Simulation summary

We ran r²SCAN + SOC on cubic cesium hexachlorogermanate (space group Fm-3m) and found that its spin-orbit split-off energy is 0.069 eV, its energy separation of the spin-split valence bands is 0.00 meV, its linear spin-splitting coefficient for holes is 0.00 eV Å, its CB spin splitting is 0.00 meV and its spin-splitting coefficient α for conduction electrons is 0.00 eV Å. When cubic Cs2SiCl6 (space group Fm-3m) is calculated with r²SCAN + SOC, the spin-orbit split-off energy is 0.069 eV, the energy separation of the spin-split valence bands is 0.00 meV, the linear spin-splitting coefficient for holes is 0.00 eV Å, the CB spin splitting is 0.00 meV and the spin-splitting coefficient α for conduction electrons is 0.00 eV Å. When B1 strontium oxide is calculated with r²SCAN + SOC, the spin-orbit split-off energy is 0.060 eV, the energy separation of the spin-split valence bands is 0.00 meV, the linear spin-splitting coefficient for holes is 0.00 eV Å, the CB spin splitting is 0.00 meV and the spin-splitting coefficient α for conduction electrons is 0.00 eV Å. When triclinic GaCuI3Br (space group P1) is calculated with r²SCAN + SOC, the spin-orbit split-off energy is 0.31 eV, the energy separation of the spin-split valence bands is 8 meV, the linear spin-splitting coefficient for holes is 0.18 eV Å, the CB spin splitting is 8 meV and the spin-splitting coefficient α for conduction electrons is 0.21 eV Å. When rhombohedral In3PtNa3O8 (space group R-3m) is calculated with r²SCAN + SOC, the spin-orbit split-off energy is 0.35 eV, the energy separation of the spin-split valence bands is 0.00 meV, the linear spin-splitting coefficient for holes is 0.00 eV Å, the CB spin splitting is 0.00 meV and the spin-splitting coefficient α for conduction electrons is 0.00 eV Å. We ran r²SCAN + SOC on Ba3Sr3Sb2N2 (space group P63/mmc) and found that its spin-orbit split-off energy is 0.26 eV, its energy separation of the spin-split valence bands is 0.00 meV, its linear spin-splitting coefficient for holes is 0.00 eV Å, its CB spin splitting is 0.00 meV and its spin-splitting coefficient α for conduction electrons is 0.00 eV Å. We ran r²SCAN + SOC on cubic NiHfGe (space group F-43m) and found that its spin-orbit split-off energy is 0.096 eV, its energy separation of the spin-split valence bands is 0.00 meV, its CB spin splitting is 0.00 meV and its spin-splitting coefficient α for conduction electrons is 0.07 eV Å. We ran r²SCAN + SOC on trigonal Mg2CaSbAs (space group P3m1) and found that its spin-orbit split-off energy is 0.52 eV, its energy separation of the spin-split valence bands is 0.00 meV, its CB spin splitting is 0.00 meV and its spin-splitting coefficient α for conduction electrons is 0.06 eV Å. We ran r²SCAN + SOC on tetragonal Sr8As5Br (space group I-4) and found that its spin-orbit split-off energy is 0.22 eV, its energy separation of the spin-split valence bands is 0.00 meV and its CB spin splitting is 0.00 meV. When tetragonal HgMgSi2P4 (space group I-4) is calculated with r²SCAN + SOC, the spin-orbit split-off energy is 0.11 eV, the energy separation of the spin-split valence bands is 0.00 meV and the CB spin splitting is 2 meV. We ran r²SCAN + SOC on rhombohedral Ru3Ti2As2 (space group R3m) and found that its spin-orbit split-off energy is 0.12 eV, its energy separation of the spin-split valence bands is 0.00 meV, its linear spin-splitting coefficient for holes is 0.06 eV Å and its CB spin splitting is 0.00 meV. When rhombohedral ordered K0.5Na0.5Cl (space group R-3m) is calculated with r²SCAN + SOC, the spin-orbit split-off energy is 0.12 eV, the energy separation of the spin-split valence bands is 0.00 meV, the linear spin-splitting coefficient for holes is 0.00 eV Å, the CB spin splitting is 0.00 meV and the spin-splitting coefficient α for conduction electrons is 0.00 eV Å.